Compound & Space group & Method & Ir 5d PDOS at E$_{F}$ (states/eV/Ir atom) & Pd 4d PDOS at E$_{F}$ (states/eV/Pd atom) & Sn 5s PDOS at E$_{F}$ (states/eV/Sn atom) & Sn 5p PDOS at E$_{F}$ (states/eV/Sn atom) \\
\hline
Ir$_{2}$PdSn$_{4}$ & No. 166 & r2SCAN meta-GGA & 0.45 & 0.23 & 0.058 & 0.30 \\